Simulation summary

K2Cd(SeO3)2 in R-3m by r²SCAN => formation enthalpy -1.4 eV/atom
Cu2ZnSiSe4 in I-42m by r²SCAN => formation enthalpy -0.5 eV/atom
Rh3PbSn2 in P-62m by r²SCAN => total magnetic moment per atom 0.0 μB/atom
NbW in Cmme by r²SCAN => resistivity ρ at 300 K 8 μΩ cm
LaIn2I5 in Amm2 by r2SCAN+rVV10 => total magnetic moment per atom 0.0 μB/atom
Li4CaSn4Te7 in P3m1 by HSE06 => calculated Eg (direct) 0.72 eV
KSn2Se4 in Cm by HSE06 => calculated band-gap energy 2.0 eV
AuGaCl4 in Cmcm by HSE06 => calculated band-gap energy 3.6 eV
Ti3Ni16Ru4P6 in R3m by r²SCAN => atomic volume 12 Å3/atom
NaSrHg2 in P4/mmm by r2SCAN, from the optical spectrum => free-carrier plasma energy 5.73 eV
NbPdZn2 in Fm-3m by r2SCAN, from the optical spectrum => free-carrier plasma energy 2.50 eV
RbBi3O4Cl2 in P4/mmm by r2SCAN+rVV10 (remark: without LO-TO splitting) => highest Γ-point phonon frequency 516 cm^-1